Q: What does DFT-r2SCAN give for Ti2Y2LiO5S2 (#71)?
A: The average phonon frequency is 313 cm^-1, the Debye temperature from the mean phonon frequency is 600 K, the max. phononic bandgap width is 0 cm^-1, the ZPVE is 58.2 meV atom⁻¹ and the isochoric specific heat capacity (298 K) is 0.573 J g⁻¹ K⁻¹.

Task: estimate the r2SCAN+U result for LiNbO3-type TiNiO3.
Answer: average Ni vibrational frequency ωav 221 cm^-1, average Ti vibrational frequency ωav 317 cm^-1 and average O vibrational frequency ωav 447 cm^-1

Q: What does DFT-r2SCAN give for CaKP3O9 (#188)?
A: The average K vibrational frequency ωav is 116 cm^-1, the average Ca vibrational frequency ωav is 230 cm^-1, the average P vibrational frequency ωav is 637 cm^-1 and the average O vibrational frequency ωav is 513 cm^-1.

Q: What does DFT-r2SCAN give for TlKO2 (#166)?
A: The average K vibrational frequency ωav is 148 cm^-1, the average Tl vibrational frequency ωav is 107 cm^-1 and the average O vibrational frequency ωav is 327 cm^-1.